First-principles data

crystal, symmetry, method, result
SrNi2AsP, I4mm, r2SCAN, electron occupation of the 3p subshell per phosphorus atom 4.1; band center ε_3p − EF of occupied P states -4.17 eV
AgPtSe4, Imma, r²SCAN+rVV10, electron occupation of the 4d subshell per silver atom 9.7; band center ε_4d − EF of occupied Ag states -4.00 eV; electron occupation of the 5d subshell per platinum atom 8.4; band center ε_5d − EF of occupied Pt states -4.14 eV; electron occupation of the 4p subshell per selenium atom 4.3; band center ε_4p − EF of occupied Se states -3.24 eV